Relaxed structures from a DFT study of interstitial O near the interface of Al2O3 on Ga-terminated GaAs(001)

They can include metastable forms and reference structures, such as a clean host or a free molecule. Learned potentials proposed many of the starting structures, and made any amorphous part.

A periodic cell (Al56As48Ga56H2O96), relaxed in HSE06:
258
Lattice="11.3358 0 0 0 11.3358 0 -0.0466 0.1965 31.2178" pbc="T T T"
Ga 8.649 8.69 0.142
Ga 8.142 2.715 0.23
O 1.825 4.165 0.199
Ga 2.798 9.054 0.157
Ga 5.761 5.46 0.338
Ga 0.15 11.224 0.315
Ga 5.308 0.57 0.497
O 2.425 7.347 0.554
Ga 2.863 2.909 0.928
As 9.761 4.238 1.39
As 7.046 7.243 1.473
As 1.126 6.827 1.615
As 9.905 10.025 1.731
As 4.155 10.166 1.779
As 1.334 1.347 1.889
As 6.999 1.468 1.908
As 4.356 4.404 1.997
Ga 8.438 5.72 2.921
Ga 11.19 2.926 3
Ga 5.599 8.566 3.001
Ga -0.005 8.531 3.053
Ga 2.665 5.683 3.194
Ga 8.454 11.33 3.202
Ga 2.754 0.067 3.335
Ga 5.701 2.949 3.36
As 9.868 7.095 4.434
As 9.831 1.524 4.521
As 4.138 7.199 4.472
As 6.991 9.913 4.535
As 1.283 4.228 4.556
As 7.133 4.423 4.591
As 1.326 9.925 4.598
As 4.213 1.496 4.657
Ga 11.251 0.077 5.938
Ga 11.25 5.719 5.939
Ga 5.583 5.789 5.913
Ga 8.45 8.498 5.913
Ga 5.63 0.037 6.002
Ga 2.737 2.883 6.022
Ga 8.469 2.93 5.992
Ga 2.779 8.561 5.993
As 4.187 4.351 7.348
As 9.843 9.968 7.328
As 1.326 1.45 7.407
As 7.037 1.5 7.377
As 9.868 4.324 7.408
As 1.341 7.137 7.366
As 7.008 7.148 7.375
As 4.188 9.978 7.403
Ga 8.457 0.061 8.766
Ga 5.592 2.919 8.779
Ga 11.261 2.891 8.814
Ga 8.417 5.722 8.801
Ga 2.78 5.752 8.784
Ga 5.611 8.574 8.811
Ga 11.27 8.581 8.782
Ga 2.763 11.382 8.822
As 4.189 1.487 10.195
As 9.847 1.46 10.223
As 1.363 4.323 10.166
As 7.005 4.312 10.231
As 4.174 7.177 10.222
As 9.832 7.169 10.186
As 1.348 9.973 10.247
As 7.043 10.006 10.185
Ga 5.633 0.075 11.604
Ga 8.398 2.847 11.643
Ga 2.747 2.902 11.583
Ga 5.602 5.775 11.633
Ga 11.29 5.757 11.557
Ga 8.431 8.591 11.621
Ga 11.282 0.079 11.668
Ga 2.769 8.571 11.7
As 9.889 4.304 12.926
As 4.14 4.335 12.961
As 4.25 10.025 13.049
As 6.985 1.447 13.114
As 1.372 1.524 13.06
As 1.318 7.112 13.064
As 6.979 7.245 13.054
As 9.87 9.962 13.06
Ga 8.484 5.753 14.249
Ga 2.883 0.156 14.444
Ga 5.481 2.94 14.412
Ga 11.272 2.98 14.445
Ga 2.772 5.69 14.458
Ga 11.3 8.579 14.51
Ga 8.428 11.304 14.502
Ga 5.537 8.602 14.607
As 6.983 4.441 15.581
As 9.865 1.486 15.798
As 9.824 7.042 15.831
As 1.573 9.963 15.782
As 3.988 7.191 15.903
As 4.111 1.645 15.995
As 1.348 4.313 15.963
As 7.079 9.951 16.088
Ga 8.22 2.894 16.894
Ga 0.218 0.194 16.978
Ga 5.612 5.825 17.052
Ga 5.817 0.405 17.227
Ga 0.156 5.986 17.33
Ga 8.197 8.025 17.354
Ga 2.371 2.724 17.613
Ga 2.629 8.597 17.697
O 6.994 1.784 17.885
O 0.89 7.692 17.906
H 5.026 4.749 18.043
O 6.652 7.168 17.953
O 1.284 1.238 18.183
O 11.163 10.415 18.431
O 8.706 3.697 18.453
O 4.306 8.406 18.629
O 4.79 11.24 18.685
Al 11.095 8.712 18.821
O 11.249 5.089 18.923
O 9.417 8.022 18.862
O 2.824 3.893 18.993
O 2.317 9.991 19.207
Al 7.541 2.444 19.5
Al 5.804 7.631 19.545
Al 1.112 11.295 19.556
Al 10.025 3.883 19.681
Al 4.025 9.762 19.775
Al 5.207 0.797 20.104
O 6.383 3.79 20.075
Al 4.373 4.057 20.078
Al 1.371 4.766 20.132
O 4.907 6.068 20.217
O 6.916 0.766 20.311
O 9.131 2.313 20.305
O 0.338 3.182 20.346
O 1.866 6.613 20.288
O 7.334 6.919 20.393
O 6.07 9.322 20.422
Al 8.871 7.701 20.584
O -0.029 8.607 20.594
O 4.345 2.238 20.68
Al 7.231 5.208 20.799
O 10.893 11.283 20.776
O 9.041 4.926 20.851
O 1.849 0.897 20.99
Al 3.454 6.71 21.034
O 3.837 8.457 21.141
O 8.729 9.378 21.114
Al 7.324 10.513 21.202
O 4.274 11.022 21.167
Al 9.735 1.131 21.348
O 3.063 4.665 21.262
Al 0.56 7.083 21.421
Al 10.395 9.809 21.6
Al 0.896 2.22 21.664
O 0.297 5.303 21.652
Al 3.38 1.189 21.809
O 9.882 7.146 22.044
O 8.559 0.252 22.218
Al 4.999 9.295 22.24
Al 9.98 5.274 22.39
O 6.77 5.229 22.515
O 10.765 1.858 22.605
O 2.164 2.749 22.811
O 6.453 10.348 22.833
O 3.533 6.577 22.899
Al 2.973 4.491 23.019
O 1.039 7.691 23.029
O 6.024 7.902 23.024
O 6.667 2.123 23.24
O 9.016 3.866 23.299
Al 5.389 6.208 23.3
O 10.751 9.694 23.331
O 3.984 0.843 23.429
Al 7.224 3.805 23.491
O 4.634 4.42 23.567
O 3.69 9.415 23.587
Al 7.654 0.381 23.75
Al 10.63 7.63 23.831
Al 2.64 7.923 23.793
Al 9.847 2.477 23.984
O 10.617 5.835 24.024
Al 7.101 8.916 24.079
O 1.487 0.687 24.261
Al 5.324 1.616 24.253
O 2.031 4.458 24.544
Al 0.383 10.669 24.479
Al 3.081 10.912 24.461
Al 1.546 2.576 24.611
O 8.239 10.214 24.551
O 8.783 7.833 24.672
O 8.779 1.408 24.818
O 11.164 3.102 24.935
O 6.808 4.216 25.137
O 5.308 6.302 25.052
O 1.76 9.706 25.062
O 6.425 0.546 25.197
O 4.62 2.68 25.423
Al 5 4.465 25.355
Al 10.877 4.812 25.391
O 2.331 7.195 25.482
Al 9.461 9.398 25.493
O 11.01 8.162 25.58
O 6.107 9 25.619
O 10.601 10.775 25.821
O 3.998 11.434 25.909
Al 2.247 5.461 26.012
Al 1.313 8.453 26.234
O 9.401 5.128 26.335
Al 5.896 7.356 26.293
Al 7.835 1.161 26.402
O 2.018 2.313 26.36
Al 5.658 10.612 26.417
Al 8.99 7.104 26.485
Al 3.727 1.764 26.597
O 3.768 4.869 26.61
Al 7.601 4.576 26.689
O 0.63 5.241 26.725
O 7.363 6.513 26.781
O 7.934 2.8 27.022
O 8.887 8.908 27.091
Al 10.547 11.119 27.538
O 6.868 11.412 27.529
O 4.671 7.206 27.554
O 9.163 0.783 27.798
Al 0.893 2.327 27.785
O 6.064 4.551 27.777
O 2.06 8.96 27.804
O 4.799 9.831 27.771
O 0.709 0.572 28.009
O 10.691 3.182 28.005
O 9.95 6.913 27.994
O 4.38 1.889 28.15
Al 10.386 5.157 28.088
Al 4.504 5.511 28.209
Al 3.741 8.476 28.245
Al 9.024 2.628 28.409
O 10.994 9.731 28.519
Al 9.651 8.549 28.746
O 8.624 4.501 28.773
Al 1.375 10.397 28.909
O 2.961 5.559 28.991
O 1.903 2.896 29.114
Al 7.625 11.431 29.178
Al 6.933 4.831 29.283
Al 4.555 10.628 29.287
O 2.942 11.39 29.301
Al 3.275 1.808 29.431
O 0.08 5.342 29.581
Al 1.735 4.644 29.739
O 5.62 5.97 29.745
O 8.4 9.832 29.706
O 8.234 1.823 29.862
O 3.904 9.047 29.919
O 5.947 11.336 30.105
H 10.799 0.901 30.375
O 9.761 7.708 30.462
O 1.215 10.096 30.702
O 6.885 4.207 30.927
O 3.974 2.006 31.033
Ga 10.746 6.182 31.112

A periodic cell (Al56As48Ga56H2O96), relaxed in HSE06:
258
Lattice="11.3358 0 0 0 11.3358 0 -0.0466 0.1965 31.2178" pbc="T T T"
Ga 8.599 8.694 0.116
Ga 8.187 2.772 0.241
O 1.726 4.038 0.231
Ga 2.731 9.005 0.243
Ga 5.792 5.5 0.321
O 0.811 6.809 0.27
Ga 0.14 11.24 0.333
Ga 5.319 0.56 0.474
Ga 2.867 2.895 0.97
As 9.801 4.313 1.4
As 7.036 7.278 1.494
As 1.581 7.418 1.707
As 9.9 10.002 1.719
As 4.204 10.183 1.752
As 1.347 1.329 1.93
As 7.024 1.496 1.879
As 4.393 4.412 1.962
Ga 8.451 5.766 2.922
Ga 11.254 2.989 2.986
Ga 5.636 8.638 3.029
Ga 2.807 5.82 3.136
Ga 11.301 8.581 3.148
Ga 8.492 0.037 3.179
Ga 2.81 0.056 3.336
Ga 5.741 2.971 3.346
As 9.874 1.578 4.499
As 1.355 4.354 4.476
As 9.854 7.125 4.471
As 4.223 7.259 4.524
As 7.036 9.982 4.548
As 4.237 1.536 4.647
As 7.158 4.454 4.588
As 1.356 9.966 4.638
Ga 11.284 0.142 5.943
Ga 5.639 5.825 5.94
Ga 11.29 5.757 5.924
Ga 8.466 8.553 5.935
Ga 5.654 0.09 6.005
Ga 2.762 2.965 5.972
Ga 8.501 2.96 5.979
Ga 2.808 8.593 6.019
As 4.217 4.389 7.346
As 9.878 10.019 7.332
As 1.366 1.523 7.389
As 7.069 1.541 7.381
As 9.905 4.357 7.395
As 1.366 7.167 7.377
As 7.045 7.191 7.4
As 4.22 10.022 7.41
Ga 2.788 0.099 8.809
Ga 8.484 0.097 8.768
Ga 11.288 2.929 8.811
Ga 5.618 2.954 8.777
Ga 2.807 5.78 8.787
Ga 8.46 5.754 8.801
Ga 5.633 8.61 8.821
Ga 11.296 8.62 8.782
As 4.217 1.521 10.197
As 9.875 1.493 10.223
As 7.035 4.345 10.228
As 1.389 4.352 10.172
As 4.195 7.207 10.226
As 9.864 7.202 10.19
As 1.378 10.015 10.24
As 7.07 10.039 10.191
Ga 5.654 0.103 11.603
Ga 2.769 2.926 11.585
Ga 8.42 2.873 11.64
Ga 5.625 5.8 11.63
Ga 11.315 5.784 11.558
Ga 8.453 8.615 11.622
Ga 11.304 0.105 11.665
Ga 2.788 8.602 11.695
As 9.912 4.326 12.926
As 4.163 4.357 12.963
As 4.271 10.049 13.048
As 1.393 1.544 13.063
As 7.006 1.47 13.115
As 1.341 7.138 13.063
As 7 7.265 13.054
As 9.892 9.985 13.061
Ga 8.5 5.767 14.246
Ga 2.898 0.17 14.444
Ga 5.497 2.955 14.414
Ga 11.289 2.996 14.444
Ga 2.789 5.71 14.455
Ga -0.02 8.595 14.509
Ga 8.444 11.321 14.501
Ga 5.555 8.619 14.601
As 7.003 4.452 15.581
As 9.881 1.5 15.799
As 9.84 7.053 15.829
As 1.592 9.972 15.783
As 4.008 7.207 15.9
As 4.127 1.652 15.998
As 1.369 4.322 15.962
As 7.095 9.962 16.087
Ga 8.225 2.894 16.894
Ga 0.23 0.198 16.973
Ga 5.624 5.83 17.045
Ga 5.82 0.399 17.233
Ga 0.165 5.982 17.327
Ga 8.204 8.029 17.345
Ga 2.385 2.722 17.608
Ga 2.644 8.59 17.693
O 7.001 1.779 17.886
O 0.903 7.685 17.905
H 5.029 4.757 18.034
O 6.664 7.17 17.955
O 1.297 1.235 18.184
O 11.173 10.411 18.424
O 8.701 3.694 18.459
O 4.311 8.392 18.647
O 4.796 11.227 18.695
Al 11.102 8.706 18.808
O 11.25 5.078 18.919
O 9.424 8.015 18.857
O 2.828 3.882 19.004
O 2.325 9.979 19.212
Al 7.541 2.438 19.498
Al 5.809 7.617 19.543
Al 1.122 11.286 19.548
Al 10.022 3.876 19.68
Al 4.026 9.746 19.792
Al 5.207 0.783 20.115
O 6.377 3.776 20.078
Al 4.379 4.04 20.085
Al 1.374 4.75 20.123
O 4.92 6.051 20.223
O 6.917 0.752 20.318
O 9.129 2.302 20.305
O 0.336 3.168 20.344
O 1.883 6.59 20.283
O 7.336 6.909 20.399
O 6.066 9.304 20.441
Al 8.873 7.692 20.573
O -0.018 8.596 20.582
O 4.347 2.224 20.693
Al 7.214 5.199 20.806
O 10.894 11.273 20.77
O 9.029 4.912 20.855
O 1.851 0.878 20.991
Al 3.466 6.685 21.043
O 8.733 9.37 21.101
O 3.836 8.435 21.16
Al 7.324 10.497 21.203
O 4.275 11.012 21.184
Al 9.728 1.113 21.342
O 3.08 4.649 21.277
Al 0.572 7.07 21.4
O 0.293 5.295 21.635
Al 10.401 9.793 21.586
Al 0.888 2.197 21.656
Al 3.378 1.181 21.82
O 9.883 7.142 22.034
O 8.559 0.236 22.223
Al 5.018 9.262 22.249
Al 9.979 5.267 22.376
O 6.744 5.201 22.523
O 10.757 1.837 22.602
O 2.162 2.721 22.804
O 6.466 10.317 22.841
O 3.542 6.548 22.914
Al 2.979 4.464 23.03
O 1.05 7.682 23.006
O 6.03 7.865 23.041
O 6.664 2.106 23.265
O 9.012 3.851 23.307
Al 5.38 6.177 23.334
O 10.743 9.677 23.322
O 3.977 0.845 23.456
Al 7.22 3.792 23.509
O 4.622 4.371 23.625
O 3.714 9.396 23.598
Al 7.649 0.333 23.75
Al 10.652 7.626 23.81
Al 2.642 7.91 23.791
Al 9.823 2.441 23.979
O 10.625 5.831 23.999
Al 7.125 8.852 24.094
O 1.477 0.664 24.259
Al 5.327 1.61 24.274
Al 3.07 10.885 24.449
O 2.01 4.422 24.538
Al 0.371 10.645 24.482
Al 1.525 2.547 24.594
O 8.236 10.178 24.568
O 8.764 7.8 24.675
O 8.752 1.378 24.828
O 11.149 3.066 24.919
O 1.761 9.68 25.023
O 5.291 6.278 25.086
O 6.41 0.481 25.199
O 6.807 4.209 25.153
Al 10.857 4.781 25.342
Al 5.002 4.448 25.417
O 4.668 2.638 25.513
O 2.304 7.17 25.464
Al 9.473 9.368 25.498
O 11.016 8.176 25.551
O 6.104 8.944 25.628
O 10.598 10.761 25.835
O 3.978 11.386 25.925
Al 2.22 5.444 25.995
Al 1.326 8.452 26.233
O 9.376 5.102 26.278
Al 7.774 1.126 26.401
O 2.007 2.272 26.356
Al 5.846 7.321 26.35
Al 5.632 10.515 26.368
Al 8.952 7.072 26.465
Al 3.687 1.717 26.59
O 3.726 4.857 26.627
Al 7.592 4.55 26.717
O 0.597 5.202 26.689
O 7.335 6.491 26.82
O 7.878 2.752 27.019
O 8.856 8.886 27.084
O 4.597 7.231 27.587
Al 10.515 11.063 27.567
O 6.662 11.484 27.598
O 9.05 0.666 27.793
Al 0.842 2.271 27.759
O 6.002 4.527 27.768
O 2.07 9 27.767
O 4.811 9.841 27.841
O 10.637 3.11 27.906
O 9.979 6.89 27.923
O 0.679 0.527 28.028
Al 10.394 5.129 27.987
O 4.33 1.672 28.203
Al 4.452 5.531 28.246
Al 8.988 2.639 28.388
Al 3.738 8.538 28.397
O 10.977 9.677 28.535
O 8.57 4.504 28.658
Al 9.624 8.506 28.721
Al 4.814 11.315 28.766
Al 1.405 10.337 28.927
O 1.837 2.829 29.096
O 2.956 5.396 29.068
Al 7.678 11.47 29.199
Al 6.91 4.856 29.253
O 3.011 11.294 29.29
Al 3.118 1.724 29.519
O -0.007 5.194 29.506
O 5.623 5.993 29.727
O 8.389 9.873 29.708
Al 1.66 4.585 29.79
O 8.292 1.866 29.864
O 3.58 8.533 30.083
O 6.002 11.485 30.068
H 10.775 0.959 30.427
O 9.54 7.629 30.358
O 1.21 10.156 30.721
O 6.938 4.259 30.903
Ga 10.617 6.154 30.948
O 3.946 1.994 31.03

A periodic cell (Al56As48Ga56H2O96, charge -1, net moment 1 μB), relaxed in HSE06:
258
Lattice="11.3358 0 0 0 11.3358 0 -0.0466 0.1965 31.2178" pbc="T T T"
Ga 8.568 8.745 0.13
Ga 8.213 2.806 0.237
Ga 5.702 5.46 0.345
Ga 0.155 11.207 0.279
Ga 5.27 0.434 0.503
Ga 2.922 3.072 0.677
As 9.877 4.438 1.369
As 6.983 7.309 1.455
As 4.011 9.996 1.589
As 1.389 1.499 1.719
As 9.923 10.028 1.736
As 7.02 1.487 1.848
As 4.381 4.383 2.044
As 1.635 7.435 2.078
Ga 11.298 3.046 2.95
Ga 8.46 5.844 2.879
Ga 5.584 8.747 2.966
Ga 2.858 0.128 3.132
Ga 8.513 0.089 3.174
Ga 2.929 5.827 3.328
Ga 11.28 8.676 3.266
Ga 5.779 2.956 3.363
As 9.918 1.633 4.479
As 1.373 4.367 4.524
As 9.84 7.161 4.505
As 7.049 10.013 4.529
As 4.235 1.533 4.617
As 7.197 4.49 4.563
As 4.336 7.331 4.6
As 1.406 10.127 4.603
Ga 11.299 5.792 5.941
Ga 8.464 8.602 5.947
Ga 5.666 0.113 5.983
Ga 11.315 0.217 5.952
Ga 2.797 2.967 5.978
Ga 8.537 3.008 5.96
Ga 5.714 5.852 5.97
Ga 2.824 8.679 5.981
As 4.251 4.416 7.343
As 9.902 10.068 7.327
As 1.394 1.564 7.425
As 7.089 1.577 7.356
As 9.924 4.388 7.414
As 1.39 7.231 7.353
As 7.085 7.227 7.442
As 4.242 10.059 7.421
Ga 2.814 0.126 8.825
Ga 8.497 0.137 8.758
Ga 5.646 2.981 8.773
Ga 11.31 2.967 8.832
Ga 2.828 5.823 8.762
Ga 8.492 5.784 8.828
Ga 5.644 8.639 8.833
Ga 11.315 8.661 8.775
As 9.89 1.52 10.232
As 4.245 1.553 10.205
As 1.417 4.397 10.174
As 7.056 4.367 10.24
As 4.209 7.23 10.234
As 9.898 7.237 10.203
As 7.091 10.072 10.194
As 1.396 10.04 10.251
Ga 5.674 0.128 11.612
Ga 2.789 2.956 11.585
Ga 0.003 5.813 11.57
Ga 5.639 5.819 11.636
Ga 8.472 8.643 11.625
Ga 11.317 0.127 11.673
Ga 8.438 2.895 11.655
Ga 2.801 8.622 11.706
As 9.937 4.346 12.936
As 4.18 4.375 12.975
As 7.024 1.488 13.131
As 1.412 1.567 13.066
As 1.357 7.157 13.083
As 7.02 7.284 13.055
As 9.909 10.003 13.075
As 4.287 10.072 13.054
Ga 8.516 5.783 14.253
Ga 5.509 2.969 14.428
Ga 2.909 0.185 14.454
Ga 11.31 3.011 14.459
Ga 2.805 5.723 14.468
Ga -0.012 8.606 14.529
Ga 8.46 11.335 14.518
Ga 5.57 8.634 14.6
As 7.018 4.467 15.588
As 9.899 1.513 15.815
As 9.851 7.056 15.848
As 1.602 9.985 15.798
As 4.018 7.231 15.897
As 4.135 1.665 16.012
As 1.391 4.328 15.985
As 7.107 9.966 16.096
Ga 8.233 2.901 16.904
Ga 0.239 0.2 16.999
Ga 5.622 5.843 17.041
Ga 5.825 0.399 17.24
Ga 0.173 5.972 17.356
Ga 8.203 8.024 17.363
Ga 2.391 2.72 17.646
Ga 2.634 8.596 17.716
O 7.012 1.773 17.881
O 0.905 7.68 17.924
H 5.016 4.78 18.019
O 6.658 7.173 17.965
O 1.302 1.231 18.216
O 11.179 10.397 18.434
O 8.703 3.689 18.473
O 4.295 8.369 18.651
O 4.787 11.229 18.691
Al 11.101 8.695 18.835
O 11.258 5.051 18.937
O 9.425 7.993 18.871
O 2.832 3.873 19.045
O 2.329 9.975 19.238
Al 7.537 2.417 19.505
Al 5.791 7.593 19.561
Al 1.116 11.276 19.586
Al 10.025 3.852 19.698
Al 4.042 9.724 19.806
Al 5.194 0.776 20.12
O 6.367 3.748 20.083
Al 4.35 4.028 20.16
Al 1.369 4.732 20.176
O 6.905 0.736 20.309
O 9.129 2.273 20.302
O 4.888 6.012 20.256
O 1.864 6.58 20.316
O 0.331 3.147 20.383
O 7.318 6.876 20.404
O 6.06 9.289 20.401
Al 8.858 7.657 20.582
O -0.022 8.581 20.604
O 4.333 2.207 20.725
Al 7.209 5.166 20.813
O 10.885 11.242 20.775
O 9.022 4.891 20.857
O 1.835 0.876 21.035
Al 3.44 6.662 21.09
O 8.715 9.335 21.104
O 3.852 8.406 21.165
Al 7.305 10.467 21.192
O 4.268 10.992 21.179
Al 9.726 1.089 21.349
O 3.033 4.632 21.34
Al 0.549 7.052 21.437
Al 10.378 9.77 21.601
Al 0.882 2.199 21.722
O 0.277 5.272 21.658
Al 3.375 1.14 21.837
O 9.873 7.112 22.031
O 8.544 0.201 22.205
Al 4.99 9.219 22.295
Al 9.961 5.232 22.391
O 6.733 5.155 22.523
O 10.74 1.792 22.622
O 6.448 10.278 22.825
O 2.117 2.746 22.887
O 3.509 6.535 22.958
O 6.021 7.823 23.032
Al 2.912 4.498 23.133
O 1.027 7.64 23.05
O 6.648 2.052 23.25
O 9.003 3.8 23.28
Al 5.364 6.133 23.338
O 10.733 9.647 23.328
O 3.961 0.789 23.458
Al 7.218 3.737 23.494
O 4.595 4.347 23.616
O 3.69 9.351 23.627
Al 7.646 0.303 23.743
Al 10.621 7.59 23.831
Al 2.6 7.869 23.889
Al 9.818 2.414 24
O 10.595 5.796 24.005
Al 7.133 8.814 24.074
O 1.477 0.629 24.289
Al 5.319 1.539 24.27
O 8.238 10.143 24.536
Al 0.358 10.623 24.484
Al 3.042 10.848 24.473
O 8.762 7.772 24.644
Al 1.529 2.57 24.674
O 1.974 4.453 24.681
O 8.737 1.344 24.822
O 11.137 3.036 24.932
O 1.725 9.615 25.025
O 6.824 4.154 25.134
O 5.312 6.229 25.081
O 6.408 0.425 25.19
Al 10.919 4.76 25.347
Al 5.028 4.378 25.386
O 4.674 2.57 25.494
Al 9.449 9.337 25.499
O 2.29 7.136 25.567
O 10.974 8.116 25.585
O 6.115 8.914 25.6
O 10.569 10.731 25.82
O 3.972 11.337 25.931
O 9.388 5.062 26.266
Al 5.908 7.286 26.312
Al 1.282 8.42 26.28
Al 7.758 1.084 26.399
O 2.013 2.24 26.398
Al 2.233 5.459 26.362
Al 5.623 10.467 26.372
Al 8.997 7.02 26.462
Al 3.692 1.682 26.609
O 3.803 4.715 26.608
Al 7.608 4.52 26.709
O 0.523 5.159 26.766
O 7.373 6.451 26.783
O 7.861 2.708 27.007
O 8.821 8.834 27.069
Al 10.51 11.057 27.549
O 4.71 7.215 27.57
O 6.669 11.426 27.587
O 6.013 4.516 27.72
O 9.037 0.639 27.798
O 2.077 9.003 27.764
O 4.812 9.774 27.845
Al 0.868 2.258 27.857
O 10.617 3.043 27.913
O 0.676 0.487 28.008
Al 10.363 5.05 27.993
O 9.953 6.844 27.971
Al 4.413 5.523 28.132
O 4.379 1.585 28.2
O 2.607 5.853 28.311
Al 8.972 2.598 28.379
Al 3.728 8.455 28.363
O 10.967 9.632 28.45
O 8.512 4.459 28.641
Al 9.608 8.499 28.7
Al 4.811 11.234 28.787
Al 1.413 10.343 28.885
O 1.894 2.697 29.144
Al 6.826 4.765 29.247
Al 7.661 11.457 29.197
O 3.028 11.219 29.312
Al 3.16 1.654 29.518
O 11.234 5.062 29.545
Al 1.639 5.526 29.728
O 5.349 5.722 29.737
O 8.389 9.88 29.706
O 8.265 1.866 29.869
O 3.545 8.342 30.056
O 6.009 11.422 30.078
H 10.733 0.858 30.358
O 9.537 7.704 30.379
O 1.01 7.059 30.485
O 1.118 10.041 30.648
Ga 10.669 6.301 30.836
O 6.975 4.325 30.936
O 4.02 1.969 31.014
O 2.47 4.719 30.967
Ga 2.106 8.483 31.107
